## triclinic Sb3SeS2 (P1, triclinic)
PET-MAD-S 1.6 (machine-learned potential) results
remark: doubtful: it includes the strain energy of another functional's geometry
enthalpy of mixing ΔH_mix from the Imm2 end members SbSe and SbS: 2.497 meV atom⁻¹